Computed values

compound & system & method & Hf-O bond length (min) [angstrom] & distance from Hf to its farthest bonded O neighbor [angstrom] & d(Hf–N_ads) [angstrom] \\
\hline
monoclinic HfO2(-111) hydroxylated to 2.3 bridged and 2.3 terminal OH groups/nm² & surface Hf atom (bonded to 6 O, and to N of the adsorbate; 1.5 Å below the adsorbate-free surface's top heavy atom) beside intact adsorbed ZrCp(NMe2)3, adsorbed at a surface density of 0.76 × 10¹⁴ per cm² & r2SCAN+rVV10 & 2.07 & 2.21 & 2.41 \\